Relaxed structures from a DFT study of these cases:
- W on Zn's site with added H near the interface of amorphous HfO2 on amorphous InGaZn4O7
- W on Zn's site near the interface of amorphous HfO2 on amorphous InGaZn4O7

They can include metastable forms and reference structures, such as a clean host or a free molecule. Learned potentials proposed many of the starting structures, and made any amorphous part.

A periodic cell (Ga11HHf40In11O157WZn43, charge +1), relaxed in r2SCAN:
264
Lattice="11 0 0 0 11 0 0 0 26.5684" pbc="T T T"
O 4.376 8.607 0.115
O 2.931 6.468 0.636
O 10.948 7.121 0.565
In 1.517 2.526 0.812
O 6.749 8.956 0.924
O 9.7 9.495 0.906
Zn 0.124 10.806 1.026
Zn 7.318 7.101 1.105
O 6.157 5.539 1.318
Zn 5.898 1.786 1.434
O 1.295 4.475 1.444
Zn 2.825 8.363 1.411
O 1.84 9.97 1.419
O 5.172 10.97 1.529
In 7.963 10.504 1.589
Zn 4.405 6.018 1.942
O 10.876 1.586 1.992
Zn 3.314 0.045 2.109
Zn 10.156 7.932 2.179
O 7.807 1.441 2.289
O 2.636 1.851 2.446
Zn 5.501 9.138 2.506
O 5.447 3.198 2.648
O 8.918 4.136 2.616
Ga 9.308 2.37 2.712
Zn 6.943 4.361 2.665
O 8.411 7.243 2.775
O 4.191 7.799 2.844
Zn 1.468 5.165 3.193
O 3.451 5.394 3.567
O 0.103 6.496 3.646
O 7.016 9.95 3.587
Zn 0.979 1.827 3.688
In 3.73 3.197 3.723
O 10.224 9.163 3.928
O 3.959 10.564 3.985
In 9.059 5.686 4.09
Zn 5.749 0.205 4.406
O 1.706 3.504 4.412
Zn 8.16 8.631 4.379
O 9.935 1.885 4.464
O 7.127 4.849 4.597
Ga 3.578 7.034 4.559
O 2.158 8.363 4.55
Zn 10.081 10.956 4.646
Ga 0.383 7.942 4.767
O 4.983 2.021 5.047
O 1.244 0.305 5.086
Ga 2.701 10.036 5.142
Zn 6.35 3.322 5.394
O 8.26 7.188 5.649
O 5.029 7.385 5.656
Zn 1.02 4.644 5.873
O 10.032 4.942 5.862
Zn 6.511 6.135 6.01
Zn 9.514 3.041 6.055
O 2.338 6.078 6.111
O 8.879 10.488 6.094
O 5.959 10.817 6.425
O 0.082 7.94 6.584
Ga 1.158 1.305 6.657
O 7.728 2.424 6.72
Zn 4.62 1.287 6.782
O 5.376 4.489 6.778
Zn 5.283 8.94 6.783
Ga 7.632 0.519 6.947
O 0.385 2.931 6.9
O 3.207 9.513 6.883
Zn 3.752 5.343 7.256
In 9.435 6.544 7.296
Zn 10.111 9.564 7.256
Zn 2.037 7.691 7.445
O 2.813 1.145 7.474
O 0.219 0.158 7.784
O 7.611 5.537 7.982
In 6.561 3.673 8.365
O 6.282 8.363 8.41
O 5.213 2.05 8.494
O 3.63 6.931 8.469
Ga 2.608 10.434 8.515
Zn 0.601 3.862 8.654
O 2.554 4.133 8.74
O 10.685 5.59 8.742
O 9.278 8.404 8.656
O 7.71 0.289 8.769
O 1.538 8.939 8.977
Zn 3.293 2.382 9.181
Ga 0.256 0.911 9.484
Zn 4.529 8.36 9.513
Zn 5.759 0.565 9.564
In 6.652 6.474 9.583
O 4.217 10.311 9.572
O 10.684 2.584 9.811
In 7.589 9.355 9.824
O 2.035 0.703 9.936
O 5.243 4.934 9.962
In 10.759 8.9 10.092
In 3.136 5.614 10.158
O 7.294 3.153 10.396
Zn 8.197 1.396 10.468
Ga 10.182 5.814 10.454
O 10.176 10.857 10.47
O 8.369 6.114 10.867
O 5.987 7.953 10.932
H 3.492 8.17 10.94
O 3.969 2.216 11.043
O 6.87 0.012 11.108
O 0.367 7.145 11.113
Zn 5.47 3.473 11.322
O 8.905 8.854 11.449
In 3.438 0.057 11.539
Zn 8.306 4.258 11.662
O 10.326 4.501 11.722
Zn 10.724 2.586 11.783
O 1.835 9.444 11.833
W 2.124 7.634 11.854
O 2.163 4.764 12.208
O 9.043 1.589 12.312
Zn 9.387 10.597 12.264
Zn 2.66 2.798 12.394
Zn 8.324 7.364 12.533
O 4.797 9.841 12.64
Ga 5.267 8.065 12.704
O 3.668 7.059 12.834
O 0.992 1.843 13.015
Zn 6.463 10.85 13.01
Zn 0.424 5.357 13.145
O 5.141 4.053 13.173
O 3.703 1.005 13.459
O 6.619 7.07 13.483
O 8.156 4.125 13.583
O 1.353 7.184 13.577
Zn 3.486 5.114 13.686
O 6.553 1.658 13.842
O 9.622 6.629 13.824
Zn 0.981 0.036 13.895
Ga 8.288 2.299 13.915
O 10.271 10 13.869
Zn 6.462 5.123 14.017
O 7.305 9.642 14.308
O 2.946 3.247 14.405
Zn 10.716 8.141 14.367
Zn 4.122 10.365 14.629
Hf 4.81 2.296 14.694
O 10.877 4.249 14.698
O 4.689 8.395 14.835
O 2.192 9.806 14.813
Hf 1.158 2.763 15.068
O 9.359 1.532 15.203
Hf 2.682 7.798 15.263
Hf 9.248 5.292 15.368
O 3.071 5.838 15.49
Hf 8.855 10.335 15.457
O 7.268 5.922 15.647
Hf 6.61 7.904 15.605
O 1.026 0.941 15.724
O 4.8 0.734 16.038
O 5.092 3.832 16.037
O 0.74 7.804 16.041
O 8.608 8.333 16.109
O 8.189 3.76 16.219
O 7.619 0.436 16.623
O 10.434 9.941 16.639
O 1.86 3.393 16.854
Hf 1.455 10.29 16.926
O 5.373 6.575 17.029
O 3.004 8.778 17.042
O 9.817 6.002 17.127
O 6.025 9.105 17.142
Hf 8.767 2.103 17.246
Hf 3.385 4.749 17.192
Hf 6.601 4.721 17.394
Hf 10.304 7.962 17.511
Hf 5.865 0.094 17.704
O 10.245 3.497 18.08
O 2.005 0.724 18.156
Hf 4.493 7.941 18.189
O 10.155 0.988 18.313
O 7.25 2.856 18.334
O 3.005 6.307 18.445
Hf 0.911 2.312 18.545
O 4.892 4.298 18.517
O 0.681 9.207 18.594
O 7.682 5.838 18.735
O 8.915 8.65 18.94
O 4.637 9.935 18.942
O 7.426 0.266 19.09
O 5.103 1.528 19.238
Hf 9.569 5.131 19.196
O 0.203 6.697 19.227
O 2.294 3.844 19.25
Hf 9.28 10.634 19.618
O 5.624 7.454 19.845
Hf 4.175 3.264 20.11
Hf 1.785 5.67 20.165
Hf 7.675 7.706 20.272
Hf 7.176 2.022 20.352
O 8.628 3.653 20.396
O 0.591 2.019 20.519
Hf 1.12 8.867 20.473
Hf 4.361 0.011 20.579
O 2.404 10.379 20.681
O 10.907 4.674 20.786
O 2.671 7.558 20.793
O 8.948 1.154 20.877
O 8.939 6.4 20.957
O 10.831 10.362 21.028
O 5.884 3.457 21.128
O 3.337 1.72 21.187
O 3.525 4.957 21.274
O 8.308 9.53 21.279
O 6.142 0.557 21.483
Hf 9.98 2.773 21.593
Hf 4.695 7.364 21.7
Hf 1.577 0.825 21.898
O 4.74 9.44 21.86
O 10.95 7.93 22.042
O 6.725 7.96 22.16
O 1.371 5.852 22.37
Hf 10.159 5.915 22.518
O 7.831 2.551 22.691
O 5.733 5.888 22.679
Hf 6.618 10.015 22.692
O 1.63 3.074 22.872
Hf 9.94 9.864 22.892
O 10.805 1.125 22.991
Hf 6.501 4.068 23.01
O 1.446 9.703 23.02
O 10.26 3.942 23.248
Hf 2.84 4.521 23.176
O 3.603 7.391 23.403
Hf 1.56 7.66 23.442
O 8.251 5.477 23.481
O 4.582 3.452 23.634
O 8.292 10.876 23.557
O 2.471 0.883 23.771
O 8.871 8.241 23.771
Hf 7.102 7.087 24.111
O 5.706 0.612 24.269
Hf 0.432 2.473 24.529
O 10.96 6.73 24.494
O 6.091 8.913 24.499
Hf 7.731 1.482 24.651
O 2.44 5.684 24.814
O 10.715 9.744 24.833
Hf 4.065 1.843 24.873
Zn 9.074 4.156 24.946
O 7.131 3.551 25.001
Hf 1.816 10.411 25.024
O 9.494 2.099 25.175
O 5.6 6.116 25.273
O 2.102 8.398 25.28
O 2.346 2.958 25.473
Hf 3.904 7.146 25.465
Hf 9.848 8.107 25.663
O 3.639 0.026 25.832
O 10.931 4.133 25.753
O 8.182 7.017 25.922
O 0.82 0.915 26.041
Hf 5.546 10.175 26.071
O 7.27 0.376 26.32
Zn 5.866 4.389 26.283
O 5.022 2.621 26.437
Hf 1.074 5.658 26.384

A periodic cell (Ga11HHf40In11O157WZn43, charge +1, net moment 2 μB), relaxed in r2SCAN:
264
Lattice="11 0 0 0 11 0 0 0 26.5684" pbc="T T T"
O 4.368 8.637 0.15
O 10.985 7.119 0.52
O 2.942 6.48 0.66
In 1.588 2.478 0.834
O 6.745 8.919 0.94
O 9.734 9.475 0.863
Zn 0.168 10.775 1.019
Zn 7.347 7.076 1.088
O 6.194 5.489 1.321
O 1.351 4.436 1.415
Zn 5.975 1.794 1.462
Zn 2.832 8.343 1.461
O 1.852 9.942 1.518
O 5.249 10.986 1.487
In 7.994 10.452 1.58
Zn 4.447 5.995 1.926
Zn 3.387 0.025 2.039
O 10.965 1.54 1.986
Zn 10.21 7.92 2.135
O 7.885 1.404 2.233
O 2.72 1.806 2.446
O 9.027 4.089 2.507
Zn 5.507 9.134 2.544
Zn 7.049 4.325 2.621
Ga 9.386 2.319 2.678
O 8.476 7.198 2.727
O 5.621 3.077 2.847
O 4.206 7.747 2.866
Zn 1.562 5.107 3.175
O 3.555 5.306 3.53
O 0.22 6.487 3.52
O 7.106 9.905 3.579
Zn 1.036 1.742 3.715
In 3.789 3.122 3.757
O 10.316 9.133 3.856
O 4.106 10.432 3.85
In 9.17 5.63 3.995
Zn 5.859 0.147 4.44
O 9.976 1.79 4.432
O 1.751 3.443 4.36
Zn 8.233 8.566 4.365
O 7.3 4.691 4.565
Ga 3.672 6.947 4.567
Ga 0.466 7.906 4.666
Zn 10.141 10.875 4.674
O 2.267 8.326 4.803
O 4.94 1.842 5.097
Ga 2.848 10.062 5.077
O 1.357 0.285 5.167
Zn 6.376 3.148 5.213
O 8.29 7.099 5.586
O 10.12 4.869 5.741
O 5.128 7.315 5.669
Zn 1.084 4.509 5.858
Zn 6.592 5.998 5.901
Zn 9.55 3.003 5.983
O 2.455 5.925 5.954
O 9.102 10.284 6.197
O 0.073 7.693 6.437
O 6.26 10.724 6.438
O 5.44 4.383 6.573
O 7.835 2.307 6.68
Zn 5.541 8.877 6.739
O 3.703 9.969 6.733
Zn 4.564 0.948 6.757
Ga 1.104 1.234 6.777
O 0.374 2.886 6.884
Ga 7.903 0.433 6.962
Zn 3.835 5.19 7.16
In 9.484 6.393 7.198
Zn 2.019 7.395 7.19
Zn 10.473 9.377 7.329
O 2.691 1.154 7.744
O 0.067 0.196 7.893
O 7.65 5.441 7.912
In 6.593 3.544 8.169
O 1.573 8.947 8.266
O 5.245 1.901 8.356
O 2.587 4.162 8.441
O 3.598 6.87 8.361
Ga 2.769 10.362 8.424
O 6.466 8.331 8.51
Zn 0.646 3.756 8.662
O 10.668 5.424 8.692
O 9.731 8.111 8.789
O 7.866 0.205 8.871
Zn 3.452 2.54 8.983
Zn 5.902 0.254 9.14
In 6.569 6.373 9.447
Zn 4.464 8.257 9.415
O 4.344 10.158 9.417
O 5.202 4.717 9.607
In 8.145 9.204 9.566
Ga 0.39 0.603 9.667
O 0.37 2.36 9.969
In 3.223 5.535 10.005
In 0.606 8.698 10.082
O 7.191 3.144 10.239
O 1.996 10.827 10.231
Ga 10.012 5.901 10.302
O 10.303 10.31 10.47
Zn 7.783 1.369 10.621
O 8.218 6.256 10.845
O 5.277 7.254 10.842
O 3.664 2.334 10.926
O 2.505 8.18 11.039
O 6.121 0.462 11.136
Zn 5.34 3.444 11.162
In 3.965 0.185 11.337
O 0.102 7.044 11.273
O 10.028 4.365 11.39
Zn 8.045 4.3 11.459
Zn 10.689 2.555 11.732
H 2.664 8.87 11.7
O 7.958 9.211 11.673
O 9.032 1.462 12.132
W 1.846 6.466 12.225
Zn 9.4 10.483 12.155
Zn 2.614 2.493 12.536
Zn 8.061 7.445 12.519
Ga 4.953 7.721 12.574
O 4.629 9.546 12.606
O 1.348 4.861 12.752
Zn 6.515 10.418 12.766
O 5.254 3.924 13.031
O 3.58 6.593 13.13
O 0.834 1.995 13.199
Zn 10.193 5.004 13.186
O 3.802 0.978 13.344
O 8.194 4.038 13.394
O 1.45 7.945 13.444
O 6.391 7.025 13.516
Ga 8.288 2.206 13.738
O 6.628 1.458 13.811
O 9.417 6.723 13.783
O 10.144 10.079 13.854
Zn 6.587 4.986 14.074
Zn 0.697 0.276 14.21
Zn 10.647 8.197 14.184
Zn 3.934 5.009 14.257
O 3.001 3.272 14.369
O 7.173 9.582 14.418
Hf 4.958 2.217 14.573
Zn 4.01 10.364 14.577
O 10.675 4.506 14.994
O 9.286 1.566 15.128
Hf 1.142 3.133 15.123
O 4.45 8.45 15.06
O 2.056 10.107 15.065
Hf 2.434 7.926 15.316
Hf 6.463 7.975 15.546
Hf 8.789 10.288 15.494
O 5.364 3.971 15.654
O 2.882 5.982 15.67
O 7.236 6.066 15.697
Hf 9.283 5.832 15.761
O 0.893 1.36 15.924
O 0.419 7.524 15.914
O 4.832 0.794 16.02
O 8.656 8.247 16.088
O 8.334 4.082 16.331
O 10.51 9.988 16.514
O 7.679 0.462 16.67
O 1.807 3.695 16.918
Hf 8.831 2.249 17.122
O 5.164 6.515 17.081
Hf 1.419 10.636 17.076
O 2.666 8.846 17.206
O 6.03 9.135 17.163
Hf 6.537 4.755 17.331
Hf 3.266 5.065 17.432
O 9.822 6.208 17.614
Hf 10.429 8.162 17.647
Hf 5.897 0.175 17.708
Hf 4.432 8.095 18.148
O 10.146 1.103 18.247
O 7.238 2.828 18.226
O 10.167 3.6 18.172
O 2.1 1.037 18.259
O 4.799 4.155 18.346
Hf 0.882 2.553 18.579
O 3.029 6.528 18.717
O 0.42 9.699 18.721
O 7.459 5.838 18.775
O 8.861 8.747 18.882
O 4.555 10.056 18.875
O 7.39 0.211 19.132
O 5.128 1.576 19.255
O 2.249 4.06 19.314
Hf 9.292 5.117 19.335
O 0.514 7.242 19.38
Hf 9.357 10.708 19.571
O 5.542 7.62 19.819
Hf 4.152 3.329 20.107
Hf 7.12 1.991 20.296
Hf 1.721 5.835 20.335
Hf 7.61 7.858 20.251
O 0.533 2.163 20.545
O 8.492 3.663 20.463
Hf 1.065 8.947 20.515
Hf 4.321 0.069 20.568
O 10.814 4.899 20.749
O 2.375 10.493 20.653
O 8.92 1.198 20.831
O 8.861 6.522 20.936
O 3.316 1.818 21.15
O 5.861 3.482 21.101
O 2.586 7.676 21.12
O 10.789 10.449 21.099
O 3.555 5.07 21.303
O 8.287 9.576 21.268
O 6.096 0.626 21.512
Hf 9.89 2.786 21.66
Hf 4.681 7.38 21.708
O 4.708 9.496 21.844
Hf 1.554 0.926 21.889
O 10.929 7.978 22.053
O 6.681 8.015 22.159
O 1.346 5.839 22.435
Hf 10.101 6.027 22.572
O 7.861 2.556 22.721
O 5.763 5.902 22.675
Hf 6.566 10.067 22.703
O 1.659 3.107 22.903
Hf 9.907 9.86 22.9
O 10.79 1.223 22.998
Hf 6.513 4.072 22.991
O 1.441 9.748 22.98
O 10.259 4.011 23.236
Hf 2.878 4.548 23.206
Hf 1.631 7.706 23.374
O 8.232 5.486 23.467
O 3.676 7.383 23.453
O 4.606 3.463 23.645
O 8.276 10.88 23.559
O 2.533 0.896 23.721
O 8.889 8.185 23.722
Hf 7.076 7.105 24.1
O 5.709 0.627 24.285
O 0.004 6.772 24.462
O 6.099 8.932 24.505
Hf 0.432 2.528 24.556
Hf 7.747 1.483 24.681
O 2.485 5.679 24.847
O 10.71 9.756 24.807
Hf 4.08 1.856 24.899
Zn 9.063 4.183 24.95
O 7.13 3.558 24.993
Hf 1.823 10.44 24.962
O 9.499 2.13 25.196
O 2.141 8.443 25.226
O 5.611 6.14 25.295
O 2.36 2.963 25.484
Hf 3.911 7.171 25.503
Hf 9.874 8.099 25.641
O 10.916 4.176 25.734
O 3.628 0.048 25.843
O 8.201 7.014 25.894
O 0.838 0.917 26.013
Hf 5.555 10.183 26.092
O 7.32 0.326 26.297
Zn 5.877 4.394 26.265
Hf 1.106 5.641 26.391
O 5.038 2.628 26.486

A periodic cell (Ga11HHf40In11O157WZn43, charge +4, net moment 1 μB), relaxed in r2SCAN:
264
Lattice="11 0 0 0 11 0 0 0 26.5684" pbc="T T T"
O 4.351 8.631 0.177
O 10.993 7.107 0.517
O 2.952 6.462 0.672
In 1.58 2.441 0.863
O 6.752 8.91 0.932
O 9.738 9.459 0.865
Zn 0.187 10.741 1.035
Zn 7.343 7.061 1.082
O 6.195 5.475 1.336
O 1.354 4.404 1.444
Zn 5.987 1.777 1.463
Zn 2.82 8.319 1.466
O 5.24 10.97 1.524
O 1.835 9.906 1.629
In 8.002 10.443 1.57
Zn 4.444 5.976 1.933
O 10.966 1.503 2.019
Zn 10.219 7.9 2.128
Zn 3.382 10.99 2.078
O 7.886 1.371 2.29
O 2.716 1.774 2.476
O 9.024 4.052 2.546
Zn 5.517 9.112 2.527
Zn 7.048 4.313 2.631
Ga 9.394 2.286 2.707
O 8.49 7.166 2.722
O 5.631 3.052 2.871
O 4.225 7.73 2.882
Zn 1.571 5.077 3.196
O 0.229 6.454 3.543
O 3.558 5.296 3.569
O 7.118 9.878 3.577
Zn 1.049 1.698 3.741
In 3.79 3.095 3.753
O 10.324 9.109 3.877
O 4.113 10.408 3.89
In 9.175 5.6 4.001
Zn 8.221 8.507 4.312
Zn 5.869 0.138 4.404
O 1.763 3.407 4.395
O 10.007 1.755 4.47
O 7.286 4.688 4.589
Ga 3.71 6.946 4.561
Ga 0.488 7.884 4.663
Zn 10.108 10.842 4.671
O 2.295 8.284 4.863
O 4.947 1.827 5.116
Ga 2.861 10.033 5.111
O 1.385 0.26 5.228
Zn 6.363 3.143 5.202
O 8.315 7.086 5.581
O 5.128 7.271 5.721
O 10.117 4.821 5.755
Zn 1.072 4.476 5.867
Zn 6.619 5.982 5.943
Zn 9.588 2.955 6.014
O 2.447 5.864 6.032
O 9.121 10.298 6.255
O 0.093 7.665 6.435
O 6.266 10.68 6.412
O 7.85 2.265 6.649
O 5.48 4.342 6.67
Zn 5.556 8.857 6.722
Zn 4.612 0.912 6.767
Ga 1.13 1.222 6.817
O 3.742 9.949 6.771
Ga 7.87 0.414 6.963
O 0.424 2.882 6.977
Zn 3.849 5.138 7.142
In 9.516 6.367 7.176
Zn 2.048 7.329 7.224
Zn 10.525 9.363 7.267
O 2.709 1.116 7.811
O 0.113 0.159 7.936
O 7.639 5.514 7.897
In 6.729 3.501 8.169
O 1.626 8.896 8.24
O 5.278 1.909 8.354
O 3.736 6.772 8.43
Ga 2.789 10.317 8.418
O 2.702 4.186 8.633
O 6.431 8.303 8.592
O 10.727 5.428 8.688
O 9.758 8.093 8.739
Zn 0.727 3.764 8.757
O 7.746 0.152 8.883
Zn 3.507 2.497 8.991
Zn 5.83 0.343 9.297
Zn 4.5 8.254 9.441
In 6.602 6.339 9.497
In 8.189 9.186 9.454
O 4.323 10.172 9.518
Ga 0.366 0.588 9.705
O 7.987 3.09 9.79
O 5.542 4.425 9.964
In 0.555 8.719 10.022
O 0.503 2.331 10.075
In 3.662 5.435 10.072
Ga 10.026 5.893 10.275
O 1.907 10.663 10.289
Zn 7.865 1.367 10.531
O 10.199 10.331 10.464
O 8.236 6.22 10.846
O 2.374 7.793 10.832
O 5.081 7.018 10.877
O 3.518 2.256 10.961
O 6.008 1.01 11.254
Zn 8.083 4.209 11.28
O 10.997 7.105 11.281
In 3.713 0.172 11.395
Zn 5.362 2.967 11.413
O 10.165 4.394 11.401
O 2.044 4.918 11.508
O 7.81 9.171 11.498
H 5.906 9.379 11.529
Zn 10.47 2.487 11.686
O 5.096 9.481 12.081
Zn 9.194 10.404 12.146
O 8.89 1.407 12.206
Zn 2.217 2.957 12.175
W 1.797 6.679 12.154
Zn 8.04 7.501 12.469
Ga 4.859 7.712 12.726
O 3.518 6.452 12.99
O 0.725 2.026 13.119
O 5.21 3.903 13.149
Zn 10.116 5.134 13.107
O 8.173 4.069 13.225
Zn 6.162 10.99 13.168
O 4.069 0.668 13.418
O 6.394 7.034 13.47
O 1.324 7.75 13.563
Ga 8.263 2.3 13.805
O 9.325 6.766 13.801
O 10.05 10.047 13.814
Zn 6.593 5.062 13.879
Zn 0.587 0.26 14.135
O 6.556 1.725 14.081
O 2.821 3.243 14.135
Zn 3.822 4.993 14.264
Zn 10.519 8.226 14.335
O 7.051 9.7 14.347
O 4.332 8.474 14.602
Hf 4.735 2.314 14.672
O 10.686 4.553 14.845
O 1.92 10.055 15.043
Zn 3.895 10.406 14.962
O 9.281 1.565 15.122
Hf 1.027 3.055 15.076
Hf 2.352 7.929 15.445
Hf 6.405 7.938 15.532
Hf 8.665 10.296 15.465
O 7.145 5.949 15.604
O 2.829 5.995 15.642
Hf 9.193 5.745 15.726
O 0.822 1.278 15.843
O 4.872 3.997 15.879
O 0.392 7.567 15.982
O 8.445 8.24 16.007
O 4.657 0.88 16.122
O 8.283 3.977 16.199
O 10.36 9.93 16.524
O 7.591 0.483 16.636
O 1.792 3.615 16.818
O 5.213 6.704 16.947
O 5.795 9.241 16.968
Hf 8.787 2.203 17.132
Hf 1.274 10.648 17.076
O 2.716 8.925 17.18
Hf 6.506 4.708 17.328
Hf 3.265 4.937 17.347
O 9.746 6.188 17.55
Hf 5.838 0.217 17.741
Hf 10.361 8.131 17.714
O 10.141 3.597 18.096
O 2.023 1.042 18.206
O 10.148 1.081 18.226
O 7.188 2.841 18.186
Hf 4.427 8.081 18.203
O 4.824 4.285 18.45
Hf 0.841 2.56 18.608
O 3.018 6.501 18.578
O 7.438 5.755 18.695
O 0.37 9.688 18.727
O 8.781 8.749 18.863
O 4.619 10.038 18.943
O 7.39 0.251 19.101
O 2.247 4.056 19.232
O 5.102 1.594 19.265
Hf 9.278 5.096 19.322
O 0.48 7.251 19.346
Hf 9.337 10.701 19.59
O 5.575 7.598 19.827
Hf 4.145 3.361 20.138
Hf 7.102 1.993 20.32
Hf 1.737 5.846 20.273
Hf 7.605 7.894 20.323
O 8.504 3.635 20.423
Hf 1.066 8.959 20.528
Hf 4.307 0.084 20.602
O 0.507 2.171 20.553
O 2.358 10.517 20.622
O 10.83 4.911 20.696
O 8.899 1.183 20.841
O 8.841 6.502 20.906
O 2.624 7.682 21.001
O 5.86 3.489 21.119
O 10.789 10.466 21.105
O 3.292 1.835 21.159
O 3.527 5.065 21.274
O 8.304 9.588 21.269
O 6.09 0.632 21.522
Hf 9.86 2.766 21.694
Hf 4.67 7.414 21.725
Hf 1.542 0.93 21.893
O 4.673 9.517 21.886
O 10.913 7.992 22.045
O 6.666 8.06 22.194
O 1.345 5.873 22.392
Hf 10.108 6.018 22.542
O 7.853 2.576 22.712
O 5.752 5.924 22.665
Hf 6.515 10.105 22.777
O 1.652 3.132 22.935
Hf 9.883 9.886 22.907
O 10.779 1.225 23.007
Hf 6.498 4.097 23.005
O 1.475 9.742 22.954
O 10.255 4.027 23.225
Hf 2.863 4.585 23.199
O 8.226 5.508 23.449
O 3.624 7.341 23.435
Hf 1.587 7.71 23.4
O 8.254 10.906 23.571
O 2.518 0.914 23.726
O 4.588 3.486 23.66
O 8.855 8.233 23.748
Hf 7.074 7.114 24.119
O 5.693 0.611 24.285
O 10.974 6.77 24.439
O 6.041 8.92 24.537
Hf 0.435 2.526 24.577
Hf 7.734 1.507 24.707
O 10.729 9.742 24.789
Hf 4.062 1.877 24.912
Zn 9.064 4.211 24.944
O 2.458 5.679 24.86
Hf 1.825 10.445 24.948
O 7.133 3.576 24.992
O 9.495 2.134 25.191
O 2.14 8.449 25.235
O 5.599 6.138 25.298
O 2.352 2.95 25.532
Hf 3.9 7.174 25.503
Hf 9.871 8.095 25.639
O 10.906 4.172 25.738
O 3.613 0.056 25.858
O 8.206 6.992 25.896
O 0.83 0.894 26.03
Hf 5.529 10.185 26.116
O 7.288 0.357 26.324
Zn 5.873 4.396 26.268
Hf 1.109 5.609 26.422
O 5.058 2.618 26.49
